Calculations on gaseous AlH(NiPr2) (name: (diisopropylamido)hydridoaluminium) with ωB97M-V//ωB97X-D3(BJ) (remark: not checked against measurements) yield a vertical ionization energy of 7.05 eV, an adiabatic ionization energy of 5.69 eV, a vertical electron affinity of 0.69 eV, an adiabatic electron affinity of 1.21 eV and an anion vertical detachment energy of 1.48 eV.
Calculations on gaseous ZrF(OH)2 (name: fluorodihydroxozirconium) with CCSD(T)//ωB97X-D3(BJ) (remark: not checked against measurements) yield a vertical ionization energy of 7.06 eV, an adiabatic ionization energy of 6.86 eV, a vertical electron affinity of 0.51 eV, an adiabatic electron affinity of 0.60 eV and an anion vertical detachment energy of 0.91 eV.